DFT results

Calculations on NbGa$_3$ in I4/mmm (+1.6% axial strain along [001] at fixed cross-section) with HSEsol yield a lowest ω$_{opt}$(Γ) (< 0 if imaginary) of 90.20 cm⁻¹.

With PBEsol+D3, we obtain for BSi$_2$P in I$\bar{4}$2d (at a pressure of 2 GPa) a lowest ω$_{opt}$(Γ) (< 0 if imaginary) of 189.7 cm⁻¹.